Calculated properties

AgPd$_{5}$Al$_{4}$ intermetallic (space group P4/mmm, no. 123) by r²SCAN -> formation energy -0.79 eV/atom
lanthanum copper indium silicide LaCuIn$_{2}$Si (space group Imm2, no. 44) by r²SCAN -> volume 22.0 Å³/atom
CaYIr4 (space group F-43m) by r²SCAN (remark: doubtful) -> phonon-limited resistivity at 300 K 145.8 μΩ cm
BaPt$_{4}$In intermetallic (space group F$\bar{4}$3m, no. 216) by PET-OMat-S (machine-learned potential) -> volume 20.3 Å³/atom